HSE06-D3(BJ)//r2SCAN+rVV10 predicts that the reaction O-H* + ZnEt2 → O-ZnEt* + C2H6 (first ligand exchange) on amorphous Al₂O₃ with a surface OH concentration of 7.2 per nm² (1.11 nm² cell) (remark: r2SCAN+rVV10 missed its lab check on barriers; one patch of a glass that a learned potential made) has an energy barrier measured from the adsorbed state of 0.48 eV, an ETS − E(separated reactants) of -0.67 eV, a reverse reaction barrier relative to the adsorbed product state of 1.69 eV and an energetic span δE, max(Ej − Ei) with state j after state i, desorption included of 0.48 eV.
r2SCAN on HSE06 geometries predicts that Zr on Al's site next to a vacancy of Al in wurtzite AlN (P63mc) (charge +1, spin 3/2, about Cs symmetry, nucleus: N with 3 Al at 1.87 to 1.89 Å, with the most spin, mean of 2 alike) (remark: the ground state is unsure) has a CQ(¹⁴N) of 5.40 MHz and a N↑ − N↓ in the atom's Voronoi cell of 0.812 electrons.
HSE06 ΔSCF on r2SCAN+rVV10 geometries gives an O atom (in CHO; bonded to C, and to Ge of the surface) of reacted CO (turned into CHO2 (with OH from the slab, on Ge)) on Ge(100)-(2×1) slab with one OH at the same end of every dimer in a row and one H at the opposite end (coverage 0.78 per nm²) (remark: not checked against measurements; other products may be lower) an O 1s BE shift (reference: O attached to C in CO vapor) of -5.49 eV.
HISS predicts that a vacant O site paired with Si at the Hf position in monoclinic hafnium oxide (No. 14) (on the O site with 3 Hf neighbours at a mean 2.08 Å, net spin 1 μB at charge -1 and 0 μB at charge -2) (remark: such barriers missed their lab check, and real ones can be far lower) has a classical e⁻ capture barrier (CCD curve crossing, q_initial = -1) of 0.02 eV and an electron capture barrier from Marcus theory (initial charge state -1) of 0.02 eV.
r2SCAN meta-GGA gives a Ga atom (bonded to 4 O; to 5 O without the defect; 2.14 Å from the defect) at an O vacancy with two H 3.9 and 4.1 Å away (charge 0; as two H on metals; the missing O was bonded to 3 Ga; the metals nearest to the vacant site are Ga at 2.1 Å, Ga at 2.1 Å, Ga at 2.8 Å, Ga at 2.9 Å and Ga at 2.9 Å) in amorphous In-Ga oxide (In:Ga = 1:5) (remark: not checked against measurements; a learned potential made the glass; includes a lasting rearrangement of the glass; with the core hole its sign may differ) an initial-state chemical shift of the Ga 1s binding energy from its mean in the defect-free film of 0.46 eV and an initial-state Ga 1s core-level binding energy shift relative to the same atom in the defect-free structure of 0.04 eV.
r2SCAN meta-GGA predicts that a silicon vacancy near the interface between SiO₂ and Si₀.₇₅Ge₀.₂₅(110) strained to the Si lattice (6.5 Å into the Si0.75Ge0.25 from interface 2, at a site bonded to 2 Ge + 2 Si, Fermi level at the VBM of Si0.75Ge0.25, against Si) (remark: one site in one model; a nearby site is lower; a lower state of another sort isn't counted; not checked against measurements) has a formation energy, charge state -2 of 4.28 eV.
r2SCAN+rVV10 predicts that an isolated P adatom on the bare InAs(110) surface (remark: the adatom is metastable, as it's lower once it enters or rearranges the surface) has a distance to the closest As atom at the energetically most favorable site of 2.30 Å, a vertical distance above the outermost atom of the clean surface, at the minimum-energy site of 0.88 Å, a Bader partial charge at the energetically preferred site of -0.46 e and an adatom local spin magnetic moment, magnitude, by Hirshfeld analysis at the energetically most favourable site of 0.52 μ_B.
PW6B95-D3(BJ)//ωB97X-D3(BJ) gives the gas-phase protolysis Zr(N(CH3)2)4 + N2H4 → Zr(N(CH3)2)3(NH2NH) + HN(CH3)2 (remark: the same calculation in ωB97M-V missed its lab check on activation energies) an enthalpy of activation at 298 K (singlet pathway, from separated reactants) of -16.7 kJ mol⁻¹.
HSE06 hybrid DFT predicts that a Li interstitial defect paired with C at the Si position in low quartz (silica) (charge 0, spin 1/2, about C1 symmetry, nucleus: Si with 4 O at 1.61 to 1.64 Å, 2.66 Å from the atom with the most spin) has a N↑ − N↓ in the atom's Voronoi cell of 0.005 electrons, a Ns↑ − Ns↓ in the atom's PAW sphere of 0.001 electrons, a p-projected spin magnetization within the atom's PAW sphere of 0.002 electrons and a d-orbital spin population in the atom's PAW sphere of 0.002 electrons.
ωB97M-V/SMD//B3LYP-D4 with 12 explicit outer waters and a learned potential's vibrations predicts that the aqueous conversion of [Sc(C2H4NO2)2(H2O)3]⁺ (capped octahedral, singlet, ligand bound by 2 amine N and 2 carboxyl O) to [Sc(C2H4NO2)2(H2O)4]⁺ (dodecahedral, singlet, ligand bound by 2 amine N and 2 carboxyl O) (balanced by liquid water; ligand, in any protonation state: glycinate) (remark: not checked against measurements; unsure by about 10 kJ/mol) has a standard Gibbs free energy change at 25 °C of 10.0 kJ mol⁻¹.
transition-state theory on r2SCAN+rVV10 with PBEsol's prefactor gives an isolated Ag adatom at the A-type step (square microfacet) of Rh(111) (remark: this method missed its lab check on barriers; the slab's magnetism may be an artefact) a rate constant k(25 °C) per path for hops along the step's lower edge of 3.1e+07 s⁻¹, a rate constant k(100 °C) per path for hops along the step's lower edge of 3.1e+08 s⁻¹, a rate constant k(250 °C) per path for hops along the step's lower edge of 4.2e+09 s⁻¹ and a rate constant k(400 °C) per path for hops along the step's lower edge of 1.8e+10 s⁻¹.
optB88-vdW on rev-vdW-DF2 geometries gives an ordered monolayer of the thiol C18H38S (R-SH → RS* + ½ H2, R = octadecyl) on pristine (0001) facet of Ti (5.39 molecules per nm², 2 per cell) (remark: not checked against measurements; r2SCAN+rVV10's magnetism here may be an artefact; without spin, though the layer may be magnetic) a per-molecule reaction energy ΔEr (from the uncoated surface and gaseous reactant, ΔEr < 0 favorable) of -4.89 eV.